Q: What does HSE06 give for the vacancy-niobium pair (V_O–Nb_Zr) in monoclinic ZrO2 (charge +2, spin 1/2, on the O site with 3 Zr at a mean 2.09 Å, about C1 symmetry, nucleus: Zr with 6 O at 2.04 to 2.24 Å, 3.57 Å from the atom with the most spin) (remark: not checked against measurements)?
A: The C_Q(⁹¹Zr) is -49.7 MHz and the nuclear quadrupole coupling asymmetry η is 0.86.